At the r2SCAN meta-GGA level, TaZnGa2 (space group #123) shows a mean Bader atomic volume of tantalum of 16.1 Å3, a mean Bader atomic volume of zinc of 13.8 Å3 and a mean Bader atomic volume of gallium of 15.6 Å3. At the r2SCAN meta-GGA level, Mg3RhPd (space group #63) shows a shear modulus G of 49.7 GPa, a Young's modulus E of 124 GPa, a Poisson's coefficient ν of 0.24, a mass per unit volume of 5.71 g/cm^3, a modulus of hydrostatic compression of 76.2 GPa and an A^U of 0.88. According to r2SCAN+U shifted to the HSE06 gap, CrNbO4 (space group #60) has a static refractive index n(0) of 2.29, a high-frequency dielectric constant of 5.25, an index of refraction n for 589 nm light of 2.37, a Δn(λ → ∞) of 0.148, a birefringence (λ = 589 nm) of 0.164 and an Abbe number (νd) of 22. According to r2SCAN+rVV10, Na3CeNp2Te6 (space group #12) has a CBM effective mass of 2.70 m0. At the r2SCAN meta-GGA level, TaNbNi (space group #70) shows an Im ε_inter at ħω = 0.5 eV of 117, an Im ε_inter at ħω = 0.75 eV of 83, an Im ε_inter at ħω = 1 eV of 61, an Im ε_inter at ħω = 1.25 eV of 45, an Im ε_inter at ħω = 1.5 eV of 32 and an Im ε_inter at ħω = 2 eV of 24. According to r2SCAN meta-GGA, ZrAsP (space group #129) has an unscreened plasma frequency of 5.03 eV, a √⟨v_F²⟩ of 7.04 ×10⁵ m/s, a ρ0λ product of 15.3 ×10⁻¹⁶ Ω m², a lowest free-carrier plasma energy of 2.11 eV, a maximum plasma energy ħω_p of 5.98 eV and a ρλ product along the best axis of 11.0 ×10⁻¹⁶ Ω m². At the HSE06 hybrid DFT level, Mg3IrO6 (space group #148) shows a theoretical energy band gap of 1.94 eV. According to r2SCAN+rVV10, Yb2ZnSe4 (space group #227) has a ⟨q_Bader⟩(Yb) of 1.75 e, a ⟨q_Bader⟩(Zn) of 0.90 e and a ⟨q_Bader⟩(Se) of -1.10 e. According to r2SCAN+rVV10, Ta2NbTe6 (space group #12) has a reflectance at a wavelength of 450 nm of 37 %, a reflectance at a wavelength of 550 nm of 39 %, a reflectance at a wavelength of 633 nm of 42 % and a reflectance at a wavelength of 650 nm of 42 %. According to r2SCAN+rVV10, Cs3Pm2HoS6 (space group #12) (remark: 4f levels left out) has an energy above the hull (EAH) of 5 meV per atom and a mass per unit volume of 4.88 g/cm^3. At the r2SCAN meta-GGA level, YbPt3Ga2 (space group #191) shows a formation enthalpy of -0.95 eV/atom. According to r2SCAN meta-GGA, Hf2Fe2Co5 (space group Fmmm) has a nearest-neighbour Fe–Fe distance of 2.31 Å, a nearest-neighbour Co–Co distance of 2.32 Å, a NN Fe–Co separation of 2.42 Å and a NN Hf–Co separation of 2.69 Å. According to r2SCAN meta-GGA, Cs4OsO4 (space group #87) has an in-plane (ab) hole effective mass of 30 m0 and a c-axis hole effective mass of 46 m0. At the r2SCAN meta-GGA level, Ba3GaSb2O9 (space group #164) shows an Im ε_inter at ħω = 0.5 eV of 0.00, an Im ε_inter at ħω = 0.75 eV of 0.00, an Im ε_inter at ħω = 1 eV of 0.01, an Im ε_inter at ħω = 1.25 eV of 5.8, an Im ε_inter at ħω = 1.5 eV of 2.7 and an Im ε_inter at ħω = 2 eV of 0.80. At the r2SCAN meta-GGA level, Na3Hg2 (space group #136) shows a bulk modulus B of 19 GPa. According to r2SCAN meta-GGA, Ti3Fe4Ge2Si2 (space group Immm) has a magnetic moment at the Fe site of 2.15 Bohr magnetons and a magnetic moment at the Si site of -0.06 Bohr magnetons. According to r2SCAN meta-GGA, PbZrO3 (space group #99) has a CBM effective mass of 0.35 m0. According to r2SCAN meta-GGA, Mg4Pd5Sn4 (space group #160) has a Pd 4d orbital occupancy per atom of 9.5, a Pd 4d-band center vs. EF (occupied states) of -3.49 eV, a Sn 5s orbital occupancy per atom of 1.6, a Sn 5s-band center vs. EF (occupied states) of -7.59 eV, a Sn 5p orbital occupancy per atom of 3.2 and a Sn 5p-band center vs. EF (occupied states) of -2.92 eV. According to r2SCAN meta-GGA, Y2ScMg (space group P4/mmm) has a λ at the reflectance dip of 610 nm and a dip reflectance of 47 %. According to r2SCAN+rVV10, Li3Tl3HgBr8 (space group #166) has a CBM effective mass of 0.63 m0. At the r2SCAN+U+rVV10 shifted to the HSE06 gap level, Rb3MnCl5 (space group #140) shows a static refractive index n(0) of 1.63, a high-frequency dielectric constant of 2.66, an index of refraction n for 589 nm light of 1.65, a Δn(λ → ∞) of 0.006, a birefringence (λ = 589 nm) of 0.007 and an Abbe number (νd) of 46. According to r2SCAN+rVV10, ordered BaSb0.5As0.5 (space group #8) has a C44 of 23.4 GPa, a C55 of 19.5 GPa, a C66 of 11.1 GPa, a C15 of 6.4 GPa, a C25 of -5.9 GPa and a C35 of 0.1 GPa. According to r2SCAN meta-GGA, V2AuGa (space group #123) has a largest local spin moment inside an integration sphere of 1.69 Bohr magnetons and a min E(other magnetic orders) − min E(altermagnetic orders) of -14 meV per magnetic atom. According to r2SCAN+U, Zn2Co3O8 (space group #2) has a net magnetic moment μ of 0.00 Bohr magnetons per atom. According to r2SCAN+rVV10, BaAg2GeTeS3 (space group #1) has a B/G of 2.28, a compressional wave velocity of 3.22 km s⁻¹, a transverse sound velocity of 1.69 km s⁻¹, a Debye-averaged speed of sound of 1.89 km s⁻¹, a θD of 192 K and a minimum phonon thermal conductivity of 0.43 W/m·K. At the r2SCAN meta-GGA level, Sc6Mg2CN (space group #225) shows an Im ε_inter at ħω = 3 eV of 16 and an Im ε_inter at ħω = 5 eV of 7.1. At the r2SCAN+rVV10 level, RbCdCl3 (space group #62) shows a Rb 4p orbital occupancy per atom of 6.0, an occupied Rb 4p band centre relative to the VBM of -8.27 eV, a Cd 4d orbital occupancy per atom of 10, an occupied Cd 4d band centre relative to the VBM of -6.36 eV, a Cl 3p orbital occupancy per atom of 5.7 and an occupied Cl 3p band centre relative to the VBM of -1.11 eV. At the r2SCAN meta-GGA level, MnIr2Ga4 (space group #166) shows a formation enthalpy of -0.50 eV/atom. At the r2SCAN meta-GGA level, KHgF3 (space group #221) shows a CBM effective mass of 0.38 m0. According to r2SCAN meta-GGA, SrMg2Pt (space group #63) has a λ at the reflectance dip of 420 nm and a dip reflectance of 43 %. At the r2SCAN+rVV10 level, ReBr2Cl2 (space group #12) shows an electron DOS effective mass of 3.2 m0, a 300 K effective density of conduction-band states NC of 1.4e+20 per cm³, a spacing of the two lowest conduction bands in the spin channel of the CBM of 0.07 eV, a hole mass of 3.1 m0, a DOS effective mass m*_DOS (holes) of 3.3 m0 and a NV (300 K) of 1.5e+20 per cm³. At the r2SCAN meta-GGA level, ScCoPtSn (space group #216) shows a magnetic moment at the Co site of 1.77 Bohr magnetons, a magnetic moment at the Pt site of 0.20 Bohr magnetons and a magnetic moment at the Sn site of 0.03 Bohr magnetons.